Computed values

[rMS-RPBEl] D03 Fe3Ga (Fm-3m): near-Fermi-level density of states (DOS, window half-width ≈ 0.2 eV) = 1.056 states/eV per atom, mean Fermi speed = 2.604 10⁵ m/s, spin polarization ratio near the Fermi energy = -59.37 %, largest on-site spin moment = 2.410 Bohr magnetons [experiment: ordered moment 1.5 μB (for Fe, 298 K, site A)]